| Compound | Symmetry | System | Functional | Remark | Result | observed |
|---|---|---|---|---|---|---|
| Sn-doped polar orthorhombic ZrO$_{2}$ (Pca2₁) with Sn on 6.25% of cation sites | - | film orientation (111), +2% biaxial strain, Zr$_{30}$Sn$_{2}$O$_{64}$ simulation cell, one quasi-random structure | r2SCAN+rVV10 | not checked against measurements | lattice constant a 5.338 Å; lattice constant b 5.092 Å; lattice constant c 5.113 Å | - |
| Pr-doped polar orthorhombic ZrO$_{2}$ (Pca2₁) with Pr on 12.5% of cation sites and charge-compensating vacancies on 3.12% of O sites | - | stress-free, Zr$_{28}$Pr$_{4}$O$_{62}$ SQS supercell, one configuration | GGA-PBEsol | not checked against measurements; the polar phase is strongly distorted | lattice constant a 5.245 Å; lattice constant b 5.122 Å; lattice constant c 5.167 Å | - |
| flat-held layered hexagonal Zn$_{0.67}$Mg$_{0.33}$O containing S substituents on 4.17% of anion sites | - | stress-free, Zn$_{32}$Mg$_{16}$O$_{46}$S$_{2}$ SQS supercell, one configuration | r2SCAN+rVV10 | not checked against measurements | lattice constant a 3.455 Å; lattice constant c 4.418 Å | - |
| polar o-Hf$_{0.5}$Zr$_{0.5}$O$_{2}$ co-doped on the cation sublattice with Sc (6.25%) and P (6.25%) | - | stress-free, Hf$_{14}$Zr$_{14}$Sc$_{2}$P$_{2}$O$_{64}$ SQS supercell, one configuration | DFT-LDA | not checked against measurements | lattice constant a 5.194 Å; lattice constant b 4.964 Å; lattice constant c 5.022 Å | - |
| layered hexagonal (held flat) AlN with Fe on 8.33% of the cation sites | - | stress-free, one quasi-random Al44Fe4N48 cell | r2SCAN meta-GGA | not checked against measurements | lattice constant a 3.305 Å; lattice constant c 4.164 Å | - |
| layered hexagonal (held flat) AlN with Y on 33.3% of the cation sites | - | clamped to the wurtzite phase's (0001) plane at +3% biaxial strain, one quasi-random Al32Y16N48 cell | r2SCAN meta-GGA | not checked against measurements | lattice constant a 3.451 Å; lattice constant c 4.703 Å | - |
| Li-B codoped zincblende ZnO with 8.33% and 8.33% of the cations replaced, respectively | - | stress-free, Zn$_{40}$Li$_{4}$B$_{4}$O$_{48}$ SQS supercell, one configuration | r2SCAN meta-GGA | not checked against measurements | lattice constant a 4.465 Å | - |
| Nb-substituted perovskite KTaO$_{3}$ (1 Nb on Ta sites per 8 formula units) | - | sp. gr. R3m, zero applied stress, pseudo-cubic basis with c ≥ b ≥ a | GGA-PBEsol | not checked against measurements | lattice constant a 3.988 Å; lattice constant b 3.988 Å; lattice constant c 3.988 Å; volume per formula unit 63.42 Å³; mean bond angle at the anions that join octahedra 178.2 degrees | - |
| wurtzite-structure ZnO with 2.08% cation-site occupancy by tin and 2.08% charge-compensating metal-site vacancies | - | stress-free, Zn$_{46}$SnO$_{48}$ SQS supercell, one configuration | DFT-LDA | not checked against measurements | lattice constant a 3.200 Å; lattice constant c 5.143 Å | - |
| rock salt Al0.75Sc0.25N with P on 2.08% of the anion sites | - | stress-free, Al$_{36}$Sc$_{12}$PN$_{47}$ SQS supercell, one configuration | DFT-LDA | not checked against measurements | lattice constant a 4.161 Å | - |
| RuSi | Pm-3m | P = 8 GPa, hydrostatic and constant | GGA-PBEsol | - | lattice constant a 2.885 Å | RuSi (α, CsCl type, Pm-3m) at ambient pressure: a = 2.9 Å |
| B/La co-doped rocksalt AlN with 8.33% B and 8.33% La on the cation sites | - | stress-free, Al$_{40}$B$_{4}$La$_{4}$N$_{48}$ SQS supercell, one configuration | GGA-PBEsol | not checked against measurements | lattice constant a 4.206 Å | - |
| HfO$_{2}$ | Pca2$_{1}$ | polar orthorhombic structure, axes b < c < a | RPBE | - | lattice constant a 5.339 Å; lattice constant b 5.099 Å; lattice constant c 5.135 Å | - |
| layered hexagonal (held flat) AlN with In on 4.17% of the cation sites and Lu on 4.17% of the cation sites | - | stress-free, one quasi-random Al44In2Lu2N48 cell | DFT-LDA | not checked against measurements | lattice constant a 3.318 Å; lattice constant c 4.182 Å | - |